Simulation summary

* SrCaMgPSb (space group Cmc21): r2SCAN cell volume per atom 28.7 Å3/atom
* Ta3W2Ru (space group P4/mmm, #123): r2SCAN cell volume per atom 16.5 Å3/atom
* LaCo4B4 (space group P4_2/n, #86), (001) surface plane, 5.6 Å film: r2SCAN+rVV10 γ_surf 2.89 J/m^2
* RbBeF3 (space group P212121), (001) surface, 18.8 Å film: PBEsol γ_surf 0.14 J/m^2
* Ba3Sc2ZrO9 (space group P-3m1): r2SCAN density of states within about 0.4 eV of the Fermi energy 0.806 states/eV per atom
* Y4Rh3Pt (space group P4/mmm, #123), neutral missing Rh atom (v_Rh) (site 1 of 3), 32-atom cell, from the pure elements: HSE06 (remark: doubtful: it includes the strain energy of another functional's geometry) formation energy E_f 2.07 eV
* Ti2ZnAl (space group P4/mmm, #123): OFR2 density of states within about 0.4 eV of the Fermi energy 0.921 states/eV per atom
* Rb2LiRhBr6 (space group P-3m1, #164), (10-10) surface plane, 6.3 Å film: r2SCAN+rVV10 computed electronic band gap 1.75 eV
* Nb14WZn (space group P4/mmm, #123), neutral W antisite on the Nb site (W_Nb) (site 1 of 5), 32-atom cell, from the pure elements: HSE06 (remark: doubtful: it includes the strain energy of another functional's geometry) formation energy E_f 0.05 eV
* Ti2Co5Ag3 (space group P3m1, #156): MS1 (remark: doubtful: it includes the strain energy of another functional's geometry) formation energy 0.21 eV per atom
* Pt2SnBi (space group P-6m2, #187), (11-20) surface plane, 10.6 Å film: HSE12s (remark: doubtful: it includes the strain energy of another functional's geometry) γ_surf 0.86 J/m^2
* Ga3AlIn2Sb3As3 (space group P1): SevenNet-l3i5 (machine-learned potential) compression modulus 48 GPa
* V2Pd3 (space group Cmcm), (001) surface, 8.7 Å film: MACE-MPA-0 (machine-learned potential) γ_surf 1.57 J/m^2
* zinc-blende mercuric selenide (space group F-43m, #216), Mg atom occupying a Hg lattice site (Mg_Hg), 1 in 16: r2SCAN a-axis length 6.169 Å, mean dopant–neighbour distance over the 4 closest atoms 2.590 Å, change in average atomic volume -0.715 %
* Hf2Zn (space group I4/mmm, #139), (100) surface plane, 11.2 Å film: OFR2 work function φ 3.63 eV
* YZr4Ru5 (space group P4/mmm, #123), Hf atom occupying an Y lattice site (Hf_Y), 1 in 4: r2SCAN+D3(BJ) substitution energy -0.63 eV